DFT results

Formula, Symmetry, Theory, Bulk modulus B [GPa]
RuTaO4, C2/m, r²SCAN, 225
BaLaGa3O7, Cmm2, r²SCAN, 105
tetragonal Al4SnSb2Te, I-4, r2SCAN+rVV10, 53
tetragonal Ta3Mn3N, I4_1md, r²SCAN, 168
monoclinic LiVO(P2O7), P2_1/c, r²SCAN, 23
rhombohedral CsSc3Th2Se6, R-3m, r²SCAN, 68
Zr3InC2, P63/mmc, r²SCAN, 147
monoclinic ZnAl3GeN5, Cm, r²SCAN, 200
monoclinic Ni7Pd5, C2/m, r²SCAN, 185
hexagonal Ca2La3Ge3, P6_3/mcm, GGA-PBEsol, 50
monoclinic Na2Ti9N12, C2/m, GGA-PBEsol, 152
orthorhombic LiHf2N3, Immm, r²SCAN, 200
monoclinic BiFeO4, P2/c, r2SCAN+U, 166
orthorhombic TiOsCl6, Fdd2, r2SCAN+U, 31
monoclinic Ra4In7AlTe16, Pm, r2SCAN+rVV10, 23
tetragonal CsNi12CuZn9As2, P4/mmm, GGA-PBEsol, 101
monoclinic NaMg2AlTe4, Pc, r2SCAN+rVV10, 34
trigonal Mg32TeSe25S6, P3m1, r²SCAN, 51
cubic Ag3Ga3W2O12, Ia-3d, r²SCAN, 118
B11 TiAg, -, r²SCAN, 115
orthorhombic TaMo4Ga, Cmmm, r²SCAN, 223
Mg7SnTe8, F-43m, r²SCAN, 35
trigonal Ti5Ir4, P-3m1, r²SCAN, 195
BaLa3Al4O12, Im-3m, r²SCAN, 197